Compound  System  Method  Electron work function [eV]
ordered Mg0.5Zn0.5O  slab model of the (110) surface, film thickness ~8 Å, {100}-oriented with respect to the parent cubic axes, Hg in place of the outermost Zn  DFT-PBE  3.38